- reaction Ir(Cp)* + O* → Ir* + cyclo[CH(O)CHCHCHCH]* on Ir(211): harmonic transition-state theory on RPBE//rev-vdW-DF2 (remark: the saddle is only one stage's, and another may be higher; a much lower path may exist; DFT didn't follow the whole path) base-10 logarithm of the per-site forward rate constant in s⁻¹ at 200 °C and unit coverages -13.4, base-10 logarithm of the per-site forward rate constant in s⁻¹ at 300 °C and unit coverages -8.8, base-10 logarithm of the per-site forward rate constant in s⁻¹ at 400 °C and unit coverages -5.6, log10 of the backward rate constant in site⁻¹ s⁻¹ at 300 °C and unit coverages 0.9
- CHCC(a) → CH(a) + C2(a) on the copper (111) surface: harmonic transition-state theory on RPBE//rev-vdW-DF2 log10 of the rate constant of the forward reaction in s⁻¹ at 200 °C -6.3, log10 of the rate constant of the forward reaction in s⁻¹ at 300 °C -2.9, log10 of the rate constant of the forward reaction in s⁻¹ at 400 °C -0.6, log10 of the backward rate constant in site⁻¹ s⁻¹ at 300 °C and unit coverages 6.5
- cyclo[CCHCH(O)CHCHCH]* → cyclo[CCCH(O)CHCHCH]* + H* on Ru(10-15): harmonic transition-state theory on RPBE//rev-vdW-DF2 log10 of the rate constant of the forward reaction in s⁻¹ at 200 °C 10.6, log10 of the rate constant of the forward reaction in s⁻¹ at 300 °C 11.1, log10 of the rate constant of the forward reaction in s⁻¹ at 400 °C 11.4, log10 of the backward rate constant in site⁻¹ s⁻¹ at 300 °C and unit coverages 6.6
- the reaction HCOOH* → COOH* + H* on Mo(110) precovered with 5.3 Br per nm², 1.12 nm² cell: harmonic transition-state theory on r²SCAN+rVV10//rev-vdW-DF2 (remark: the same calculation in rev-vdW-DF2 missed its lab check on clean surfaces' barriers; the layer rearranges into a higher form than its reference, and a lower one may exist; the barrier may be too high, as the path starts above the reactants' lowest state) log10 of the rate constant of the forward reaction in s⁻¹ at 200 °C 9.8, log10 of the rate constant of the forward reaction in s⁻¹ at 300 °C 10.5, log10 of the rate constant of the forward reaction in s⁻¹ at 400 °C 11.0, log10 of the backward rate constant in site⁻¹ s⁻¹ at 300 °C and unit coverages 3.0
- bond scission in Mo(NH2)F2* to give MoF2* and NH2* on a β-Mo2N(001) slab terminated by Mo and N atoms: harmonic transition-state theory on rev-vdW-DF2 (remark: this method missed its lab check on barriers) log10 of the rate constant of the forward reaction in s⁻¹ at 200 °C 4.2, log10 of the rate constant of the forward reaction in s⁻¹ at 300 °C 5.7, log10 of the rate constant of the forward reaction in s⁻¹ at 400 °C 6.8, log10 of the backward rate constant in site⁻¹ s⁻¹ at 300 °C and unit coverages 8.6
- the reaction Ir(C2H4)2(Cp)* → Ir(cyclo[CCHCHCHCH])(C2H4)2* + H* on Si-terminated IrSi(011) (axes b < a < c): harmonic transition-state theory on optB88-vdW//rev-vdW-DF2 (remark: the same calculation in rev-vdW-DF2 missed its lab check on barriers; an adsorbed state has a lower form, perhaps behind a barrier) log10 of the rate constant of the forward reaction in s⁻¹ at 200 °C 6.8, log10 of the rate constant of the forward reaction in s⁻¹ at 300 °C 7.8, log10 of the rate constant of the forward reaction in s⁻¹ at 400 °C 8.5
- Al(CH3)Br2_ad → Al(CH3)Br_ad + Br_ad on Al-terminated γ-TiAl (110): harmonic transition-state theory on RPBE//rev-vdW-DF2 log10 of the rate constant of the forward reaction in s⁻¹ at 200 °C 11.3, log10 of the rate constant of the forward reaction in s⁻¹ at 300 °C 11.5, log10 of the rate constant of the forward reaction in s⁻¹ at 400 °C 11.7, log10 of the backward rate constant in site⁻¹ s⁻¹ at 300 °C and unit coverages 11.5, log10 γ at 300 °C, γ = reaction probability per gas-surface collision 0.0
- surface reaction CH3N(a) → CH2N(a) + H(a) on the N termination of ε-TaN(10-11): harmonic transition-state theory on r²SCAN+rVV10//rev-vdW-DF2 (remark: the same calculation in rev-vdW-DF2 missed its lab check on barriers) log10 of the rate constant of the forward reaction in s⁻¹ at 200 °C 4.6, log10 of the rate constant of the forward reaction in s⁻¹ at 300 °C 6.0, log10 of the rate constant of the forward reaction in s⁻¹ at 400 °C 7.0, log10 of the backward rate constant in site⁻¹ s⁻¹ at 300 °C and unit coverages 0.5
- the reaction CHCHCHC* → C2H2* + CHC* on Al/Rh-terminated RhAl(110): harmonic transition-state theory on rev-vdW-DF2 (remark: this method missed its lab check on barriers; a much lower path may exist) log10 of the rate constant of the forward reaction in s⁻¹ at 200 °C -1.0, log10 of the rate constant of the forward reaction in s⁻¹ at 300 °C 1.5, log10 of the rate constant of the forward reaction in s⁻¹ at 400 °C 3.3, log10 of the backward rate constant in site⁻¹ s⁻¹ at 300 °C and unit coverages 0.2
- reaction Rh(MeCp)* → Rh* + (MeCp)* on Rh(111): harmonic transition-state theory on r²SCAN+rVV10//rev-vdW-DF2 (remark: the same calculation in rev-vdW-DF2 missed its lab check on barriers; DFT didn't follow the whole path; the slab's lower magnetic state isn't used) log10 of the rate constant of the forward reaction in s⁻¹ at 200 °C 2.2, log10 of the rate constant of the forward reaction in s⁻¹ at 300 °C 3.8, log10 of the rate constant of the forward reaction in s⁻¹ at 400 °C 5.0, log10 of the backward rate constant in site⁻¹ s⁻¹ at 300 °C and unit coverages 5.4
- surface reaction SiCl2N(CH3)2_ads → N(CH3)2_ads + SiCl2_ads on NiSi2(111), Si termination: harmonic transition-state theory on rev-vdW-DF2 (remark: this method missed its lab check on barriers) log10 of the rate constant of the forward reaction in s⁻¹ at 200 °C 6.9, log10 of the rate constant of the forward reaction in s⁻¹ at 300 °C 7.7, log10 of the rate constant of the forward reaction in s⁻¹ at 400 °C 8.3, log10 of the backward rate constant in site⁻¹ s⁻¹ at 300 °C and unit coverages 8.3
- NH2* + O* -> NH* + OH* on W (110): harmonic transition-state theory on RPBE//rev-vdW-DF2 base-10 logarithm of the per-site forward rate constant in s⁻¹ at 200 °C and unit coverages 1.5, base-10 logarithm of the per-site forward rate constant in s⁻¹ at 300 °C and unit coverages 3.5, base-10 logarithm of the per-site forward rate constant in s⁻¹ at 400 °C and unit coverages 4.9, log10 of the backward rate constant in site⁻¹ s⁻¹ at 300 °C and unit coverages 6.5